Q: What does r2SCAN+rVV10 give for the reaction N-H* + SiMe3(NMe2) → N-SiMe3* + HNMe2 (first ligand exchange) on aminated monoclinic HfO2(001), with 3.8 bridging NH2 and 3.8 bridging OH per nm² (in-plane supercell area 1.06 nm²)?
A: The Bader partial charge of the reacting hydrogen atom at the transition state is 0.50 e and the Bader partial charge of the reacting silicon atom at the transition state is 2.93 e.

Task: estimate the r2SCAN+rVV10 result for the reaction O-H* + Hf(NO3)4 → O-Hf(NO3)3* + HNO3 at a full inhibitor layer of acetic acid (bound by AcOH + OH* → C2H3O2* + H2O; 3.4 per nm²) on amorphous SiO2 with 4.1 OH/nm² (in-plane cell area 1.45 nm²) (remark: one patch of a glass that a learned potential made; the slab has a lower form).
Answer: atoms-in-molecules (AIM) charge of the reacting H atom at the transition state 0.66 e and atoms-in-molecules (AIM) charge of the reacting Hf atom at the transition state 2.73 e

Q: What does r2SCAN+rVV10 give for the reaction N-H* + Ta(NtBu)(NEt2)3 → N-Ta(NtBu)(NEt2)2* + HNEt2 (first ligand exchange) on β-Si3N4(0001) with 6.0 NH2 and 6.0 NH per nm² (1.50 nm² cell)?
A: The Bader partial charge of the reacting hydrogen atom at the transition state is 0.46 e and the Bader partial charge of the reacting tantalum atom at the transition state is 2.54 e.

Task: estimate the r2SCAN+rVV10 result for the reaction [C4H8O]H* + MoO2Cl2 → [C4H8O]MoO2Cl* + HCl at a full inhibitor layer of butanal (bound by butanal + H* → C4H9O*; 3.0 per nm²) on hydroxylated monoclinic ZrO2 (-111) surface with a bridging OH density of 4.5 nm⁻² (in-plane cell area 1.33 nm²).
Answer: atoms-in-molecules (AIM) charge of the reacting H atom at the transition state 0.54 e, atoms-in-molecules (AIM) charge of the reacting O atom at the transition state -1.18 e, atoms-in-molecules (AIM) charge of the reacting Mo atom at the transition state 2.64 e and atoms-in-molecules (AIM) charge of the reacting Cl atom at the transition state -0.62 e